Simulation summary

compound; space group; case; method; remark; result
gallium(III) nitride (GaN); -; vacancy–germanium complex (V_Ga–Ge_Ga), charge +1, spin 3/2, about C1 symmetry, nucleus: Ge with 4 N at 1.81 to 1.90 Å, part of the defect, 5.13 Å from the atom with the most spin; DD-PBE0 on HSE06 geometries; "the ground state is unsure; the isotropic part lacks core polarization"; "a_iso(⁷³Ge) 0.98 MHz; b(⁷³Ge) (hyperfine tensor with A∥ = a + 2b) -0.02 MHz"
substitutional Ge at a site 4.4 Å below the Ru(10-11) surface; -; -; BEEF-vdW on rescaled rev-vdW-DF2 geometries; the same calculation in rev-vdW-DF2 missed its lab check on pure metals; formation energy of substitutional Ge on the Ru site (referenced to the elemental solids) 0.20 eV
amorphous In-Ga-Zn oxide (In:Ga:Zn = 2:1:3); -; O atom (bonded to 2 In and 1 Zn at 1.97 to 2.10 Å), defect-free, quenched sample 2; r2SCAN; "such values missed their lab check; a learned potential made the glass"; "¹⁷O quadrupole coupling C_Q (eQV_zz/h) -4.41 MHz; η (EFG) 0.81"
NiAs-type PtPb; -; (0001) single crystal, in-plane transport perpendicular to [11-20], fully diffuse surface scattering (p = 0); r²SCAN + a Boltzmann size-effect model; "not checked against measurements; its bulk resistivity comes from a calculation that missed its lab check"; "resistivity at 295 K for a film thickness of 5 nm 22.5 micro-ohm cm; resistivity at 295 K for a film thickness of 10 nm 17.9 micro-ohm cm; resistivity at 295 K for a film thickness of 20 nm 15.7 micro-ohm cm"
titanium monosilicide (TiSi); #62; free-standing 0.65 nm thick (100) film, 8-atomic-layer slab, both surfaces Ti-terminated, unrelaxed spacing of 0.86 Å to the subsurface Si layer, T = 300 K, transport along [001]; PBEsol on rescaled r²SCAN geometries; "not checked against measurements; very sensitive to the Fermi level"; "ballistic conductance per width G/W at -0.2 eV relative to the Fermi level 4.24 G₀/nm; ballistic conductance per width G/W at -0.1 eV relative to the Fermi level 1.45 G₀/nm; ballistic conductance per width G/W at +0.1 eV relative to the Fermi level 3.38 G₀/nm; ballistic conductance per width G/W at +0.2 eV relative to the Fermi level 5.05 G₀/nm"
the gas-phase dissociative ionization e⁻ + WCl5(NHMe2) → WCl4(NHMe2)⁺ + Cl + 2 e⁻; -; -; ωB97M-V//ωB97X-D3(BJ); not checked against measurements; 0 K thermochemical threshold energy 10.17 eV
the reaction Al(CH3)3Cl* + TiCpCl2* → Ti(CH3)CpCl2* + Al(CH3)2Cl* on Al-terminated γ-TiAl(110); -; -; optB88-vdW//rev-vdW-DF2; this method puts whole depositions too far uphill; reaction energy with each species adsorbed separately 0.16 eV
CrO2Cl2 adsorbed on hydroxylated α-Al2O3(0001), with 15.3 bridging OH per nm²; -; coverage 0.73 per nm², intact; r²SCAN+rVV10; the gap nearly closes, so it's sensitive to the cell and method; "energy cost of deforming the surface to its adsorbed geometry 0.02 eV; E_def(adsorbate) 0.04 eV; interaction energy of the deformed adsorbate and surface -0.61 eV; dispersion component of the adsorption energy from the nonlocal correlation functional -0.28 eV; adsorption ΔZPE 0.01 eV; highest harmonic wavenumber of the adsorbate 1077 cm^-1"
CH2OH(ads) → CHOH(ads) + H(ads) on Si-terminated tetragonal WSi2(112); -; -; r²SCAN+rVV10//rev-vdW-DF2; "not checked against measurements; the surface itself rearranges"; reaction energy with each species adsorbed separately 0.07 eV
gas-phase formation of RhH(CO)2 and CH2CHCH2SiH2SiH3 from Rh(CH2CHCH2)(CO)2 and Si2H6 via ligand exchange; -; -; r²SCAN-D4//ωB97X-D3(BJ); "not checked against measurements; a lower saddle may exist"; H(TS) − ΣH(isolated starting reactants) at 298 K for step 1 of 2 on the singlet path -9.6 kJ/mol
solid-phase SiBr4; -; molecular crystal, space group Pa-3, 8 formula units per primitive cell; PBE0-D4//rev-vdW-DF2; the same calculation in rev-vdW-DF2 missed its lab check on differences between like compounds; "E_sub (no ZPE or thermal corrections) 70.0 kJ/mol; subl. enthalpy (298 K) 65.1 kJ/mol; ΔE_disp (D4 part of the static sublimation energy) 79.0 kJ/mol"
HCO(ads) → CO(ads) + H(ads) on Si-terminated IrSi(011) (axes b < a < c); -; -; harmonic transition-state theory on rev-vdW-DF2; this method missed its lab check on barriers; "log10 of the forward rate constant in s⁻¹ at 200 °C 4.3; log10 of the forward rate constant in s⁻¹ at 300 °C 6.0; log10 of the forward rate constant in s⁻¹ at 400 °C 7.2; 300 °C reverse rate constant per site at unit coverages, log10(k/s⁻¹) 3.4"
dissociation step *Mo(C6H6)2 → *Mo(C6H6) + *C6H6 on H/Mo(110) with 11.4 H atoms per nm² already on the surface; -; lateral cell area: 1.75 nm²; rev-vdW-DF2; DFT didn't follow the whole path; "Mo-C separation at the saddle point for the dissociating bond 2.19 Å; magnitude of the TS imaginary frequency with the slab atoms held fixed 41 cm^-1; transition-state net Bader charge of the adsorbate -0.63 e; ΔE_ZPE‡ for the forward reaction -0.03 eV"
amorphous HfO2 with 6.7 OH per nm²; -; "reaction O-H* + Hf(MeCp)2Me2 → O-Hf(MeCp)2Me* + CH4 (Hf(MeCp)2Me2 = dimethylbis(methylcyclopentadienyl)hafnium) at a full inhibitor layer of aniline (bound by aniline + OH* → C6H6N* + H2O; 4.2 per nm²), less one molecule per cell,, 1.19 nm² cell, gas at 10 Pa"; transition-state theory on ωB97M-V//r²SCAN+rVV10; "not checked against measurements; a surface atom is drawn up, over an unknown barrier; an unconfirmed saddle; one patch of a glass that a learned potential made; with estimated vibrations"; "log10 of the net rate per site in s⁻¹ at 150 °C, ignoring competing reactions -18.4; log10 of the net rate per site in s⁻¹ at 250 °C, ignoring competing reactions -15.5; log10 of the net rate per site in s⁻¹ at 350 °C, ignoring competing reactions -13.5"
gas-phase reaction AsH2Cl → AsH + HCl; -; -; PBE0-D3(BJ); not checked against measurements; "ΔrH(298 K) 171.3 kJ/mol; reaction entropy at a temperature of 298 K and a pressure of 1 bar 126 J/(mol K)"
amorphous mixed oxide of indium, gallium and zinc in the atomic proportions 2:1:1; -; "O atom (bonded to 3 In and 1 Zn; 2.75 Å from the defect) at interstitial H (charge -1; as H on metal; nearest metals Zn at 1.6 Å, Ga at 1.8 Å, In at 3.0 Å, In at 3.2 Å and Zn at 3.3 Å)"; HSE06 on r²SCAN geometries; "such values missed their lab check; a learned potential made the glass; usually not the lowest form at this charge"; ¹⁷O quadrupole coupling C_Q (eQV_zz/h) 3.94 MHz